Calculated properties

Within DFT (r2SCAN), tetragonal LiZn2GaSe4 (I-42m, No. 121) is found to have a density of 4.74 g/cm³, an energy above competing phases of 2 meV/atom and a cohesive energy of 3.14 eV/atom.

Within DFT (r2SCAN), orthorhombic Hf24ZnGe15 (Imm2, No. 44) is found to have a density of 12.05 g/cm³, an energy above competing phases of 11 meV/atom, a cohesive energy of 6.03 eV/atom and a states at Fermi level of 0.65 per eV per atom.

tetragonal LaPtAl3 (I4mm, No. 107) was studied in DFT (r2SCAN), where its density equals 6.75 g/cm³, its energy above competing phases equals -17 meV/atom, its cohesive energy equals 5.00 eV/atom and its states at Fermi level equals 0.48 per eV per atom.

Within r2SCAN+rVV10, 2H-TaSe2 is found to have a density of 8.43 g/cm³. When it is measured, the density is 8.669 g/cm³ (2H).